Relaxed structures from a DFT study of the aqueous cleavage of the Si-O bond of Si(OH)3-OAl(OH)3⁻ (a cluster model of a silicate of Al) by F⁻; 3 further explicit waters

They can include metastable forms and fragments. Learned potentials proposed many of the starting structures.

An intermediate (1 Al, 1 F, 12 H, 10 O and 1 Si atoms, charge -2, singlet), relaxed in B3LYP-D4 in a continuum of water:
25
pbc="F F F"
O 0.039 0.656 1.714
Al -1 1.051 0.264
O -0.533 2.361 -0.897
O -2.208 -0.2 -0.269
O 0.321 -0.081 -0.713
Si 2.103 0.137 -1.063
O 2.007 -1.326 -1.908
O 1.847 1.582 -1.865
O 2.437 0.218 0.57
F 3.794 0.216 -1.42
O -0.001 -2.041 2.227
O -2.189 2.145 1.163
O -1.644 -2.765 0.039
H -0.151 1.182 2.502
H -0.902 3.233 -0.709
H -3.116 0.013 -0.017
H -0.117 -0.578 -1.417
H 0.961 1.964 -1.634
H 1.619 0.336 1.115
H 2.851 -1.573 -2.311
H -1.875 -1.798 -0.115
H -2.624 1.725 1.917
H -0.54 -2.378 1.478
H -1.102 -3.016 -0.724
H 0.021 -1.063 2.073
